Simulation summary

Task: estimate the DFT-LDA result for the B20 RhSn(001) surface (10.2 Å slab).
Answer: surface energy 1.3 J/m²

Q: What does DFT-LDA give for the FeNi2Pt(110) surface [Pmmm] (6.2 Å slab)?
A: The surface energy is 2.3 J/m².